DFT results

[DFT-r2SCAN] MgMoN2 in R3m, elements: metals: ΔE for the lowest-energy site swap of two unlike atoms = 5.22 eV
[r²SCAN+rVV10] tetragonal DyCsTe4 in P4/nbm, elements: metals (remark: another defect is cheaper): ΔE for the lowest-energy site swap of two unlike atoms = 3.07 eV
[r²SCAN+rVV10] tetragonal SnBaAs2 in I4/mcm, elements: metals: ΔE for the lowest-energy site swap of two unlike atoms = 2.04 eV
[DFT-r2SCAN] monoclinic HfAgCsTeS2 in P2_1/m, elements: metals: ΔE for the lowest-energy site swap of two unlike atoms = 1.69 eV
[DFT-r2SCAN] hexagonal InMg2N in P6_3/mmc: ΔE for the lowest-energy site swap of two unlike atoms = 1.29 eV
[DFT-r2SCAN] beta-NiMn, elements: metals: ΔE for the lowest-energy site swap of two unlike atoms = 1.44 eV
[DFT-r2SCAN] rhombohedral CuGeAsSe in R3m: ΔE for the lowest-energy site swap of two unlike atoms = 0.83 eV
[DFT-r2SCAN] tetragonal Fe5SiB2 in I4/mcm: ΔE for the lowest-energy site swap of two unlike atoms = 1.48 eV
[DFT-r2SCAN] tetragonal MnPrB4 in I4/mmm, elements: metals: ΔE for the lowest-energy site swap of two unlike atoms = 2.40 eV
[DFT-r2SCAN] monoclinic Ta3Pr3N8 in P2_1/c, elements: metals: ΔE for the lowest-energy site swap of two unlike atoms = 2.07 eV
[r²SCAN+rVV10] monoclinic W3TeS5 in C2/m, elements: metals: ΔE for the lowest-energy site swap of two unlike atoms = 9.53 eV
[r²SCAN+rVV10] monoclinic W3TeSe5 in Cm, elements: metals: ΔE for the lowest-energy site swap of two unlike atoms = 8.04 eV
[DFT-r2SCAN] Fe2Pt3Bi in I4/mmm, elements: metals: ΔE for the lowest-energy site swap of two unlike atoms = 0.66 eV
[DFT-r2SCAN] monoclinic MoCu3AsSe3 in Cm (remark: another defect is cheaper): ΔE for the lowest-energy site swap of two unlike atoms = 1.97 eV
[DFT-r2SCAN] GaRhSe3 in Pnma, elements: metals: ΔE for the lowest-energy site swap of two unlike atoms = 1.63 eV
[DFT-r2SCAN] Co2Si in Pnma: ΔE for the lowest-energy site swap of two unlike atoms = 1.34 eV
[DFT-r2SCAN] monoclinic Al9Co3Sc2 in C2/c, elements: metals: ΔE for the lowest-energy site swap of two unlike atoms = 1.65 eV
[DFT-r2SCAN] BaYAgSeS2 in P21/m, elements: metals: ΔE for the lowest-energy site swap of two unlike atoms = 2.03 eV
[DFT-r2SCAN] tetragonal Ni4Fe3 in I4/mmm: ΔE for the lowest-energy site swap of two unlike atoms = 0.16 eV
[DFT-r2SCAN] hexagonal Mn5Ge3 in P6_3/mcm: ΔE for the lowest-energy site swap of two unlike atoms = 1.94 eV